Simulation summary

compound & system & method & remark & Ru 3d5/2 core-level binding energy relative to E$_{F}$ (calibrated against one experimental peak) [eV] & Ru 3d5/2 binding energy shift relative to the substrate peak [eV] & Ru 3d5/2 CLS in the initial-state approximation, relative to the substrate peak [eV] & final-state contribution to the Ru 3d5/2 core-level shift relative to the substrate peak [eV] \\
\hline
Ru(0001) with one fcc-bound H atom per top-layer Ru atom & surface Ru atom (bonded to H and 9 Ru, and to O of the adsorbate; level with the adsorbate-free surface's top heavy atom; one of 3 alike) beside adsorbed atomic O, coverage = 0.99/nm2 & r2SCAN ΔSCF on r2SCAN+rVV10 geometries & at best metastable, as a reacted form is lower; a bond of the surface opens & 280.07 & 0.07 & 0.16 & -0.09 \\